tetragonal Lu₃BiO₄Br₄ [I4mm, no. 107] was studied in HSE06+D3(BJ), where its bulk modulus B0 equals 46 GPa.
rhombohedral MgHg₂ZnTe₄ [R3m, no. 160] was studied in PBEsol, where its bulk modulus B0 equals 42 GPa.
tetragonal RbCs₂TeH [P4/mmm, no. 123] was studied in PBEsol, where its bulk modulus B0 equals 13 GPa.
Within r2SCAN, orthorhombic Ag₃TaSe₂Te₂ [Cmm2, no. 35] is found to have a bulk modulus B0 of 21 GPa.
tetragonal ZrTiAg [I4mm, no. 107] was studied in EAM (force field), where its bulk modulus B0 equals 102 GPa.
HfTeH2 [R3m] was studied in LDA, where its bulk modulus B0 equals 107 GPa.
Within PET-OMat-S (machine-learned potential), Cd2Hg2ZnSe5 [Imm2] is found to have a bulk modulus B0 of 45 GPa.
trigonal Ca₂MnI₆ [P3̄1m, no. 162] was studied in LDA, where its bulk modulus B0 equals 20 GPa.
Within rVV10, W2Mo2Te7Se [Pm] is found to have a bulk modulus B0 of 41 GPa.
trigonal CaMg₂Sb₂ [P3̄m1, no. 164] (at 4 GPa) was studied in PET-OMAD-S (machine-learned potential), where its bulk modulus B0 equals 57 GPa.
Ti2AgB2 [Cmmm] was studied in PBEsol, where its bulk modulus B0 equals 179 GPa.
Mg3Hf5Zr [Cm] was studied in PBEsol, where its bulk modulus B0 equals 80 GPa.
tetragonal AuCuIn₂Te₄ [I4̄, no. 82] was studied in PBEsol, where its bulk modulus B0 equals 51 GPa.
Within PBEsol, monoclinic Ru₂RhCo [P2/m, no. 10] is found to have a bulk modulus B0 of 314 GPa.
monoclinic In₂GaAlSb₄ [Pm, no. 6] was studied in PBEsol, where its bulk modulus B0 equals 47 GPa.
tetragonal In₂AlNSb₂ [I4̄m2, no. 119] was studied in PBEsol (remark: doubtful: the cell is unstable against strain in DFT), where its bulk modulus B0 equals 60 GPa.
cubic CoCu₄In [F4̄3m, no. 216] was studied in PBEsol (remark: not the ground state), where its bulk modulus B0 equals 147 GPa.
Within GFN1-xTB (tight binding), rhombohedral In₅NP₄ [R3m, no. 160] is found to have a bulk modulus B0 of 66 GPa.
orthorhombic LaBiGa₂O₆ [Imm2, no. 44] was studied in PBEsol, where its bulk modulus B0 equals 170 GPa.
Within r2SCAN, AgAlSeTe [I212121] is found to have a bulk modulus B0 of 51 GPa.
Within PBEsol, GeSn6C [P3m1] is found to have a bulk modulus B0 of 50 GPa.
trigonal Cs₃NaMo₂O₈ [P3̄m1, no. 164] was studied in PBEsol, where its bulk modulus B0 equals 26 GPa.
Within HSE06, tetragonal Ba₄AuGa [P4/mmm, no. 123] is found to have a bulk modulus B0 of 15 GPa.
Ca3YSc2Pt6 [C2] was studied in PBEsol, where its bulk modulus B0 equals 88 GPa.